DFT results

* tetragonal Fr2KYCl6 (space group I4/m): r²SCAN+rVV10 volume per atom 34.2 Å^3/atom
* LiVRe2O6 (space group R3): r²SCAN+U volume per atom 10.3 Å^3/atom